Calculated properties

We ran HSE06 with spin-orbit coupling where it matters, averaged at 300 K, over all directions on AgSr3HBrF3 (Imm2, No. 44) and found that its direction-averaged hole mass from HSE06 is 0.75 m₀.

When Na3Co3Ge4O14 (Cm) is calculated with r2SCAN, the magnetic moment is 0.0 μ_B/atom.

We ran r2SCAN on Sm2GeO5 (P21/c, No. 14) and found that its bulk modulus is 132 GPa.

When Zn7Cu11Pd2 (Pmmm, No. 47) is calculated with r2SCAN, the heat of formation is -0.2 eV/atom.

We ran PBEsol on the MoNb4Hf(001) surface (P4/mmm, No. 123) and found that its surface energy is 2.1 J m⁻².

In the lab, Ga2Te5 (tetragonal, I4/m) shows a density of 5.85 g/cm³ (single crystal, directly measured density). When Ga2Te5 (P21/c, No. 14) is calculated with r2SCAN+rVV10, the crystallographic density Dx is 5.51 g cm⁻³, the energy relative to competing phases is 51 meV per atom and the E_coh is 2.89 eV/atom.

We ran r2SCAN+DMFT at 600 K, paramagnetic, with an assumed rate for phonons on PtNiO2 (R-3m, No. 166) (double counting: following, bands: r2scan, kelvin: 600) (remark: with mostly assumed scattering) and found that its DMFT resistivity at 600 K is 23 μΩ cm.

When Ti2Bi2O7 (Fd-3m) is measured, the band gap is 3.0 eV. When Ti2Bi2O7 (Ima2, No. 46) is calculated with r2SCAN+U, the calculated E_gap is 3.0 eV.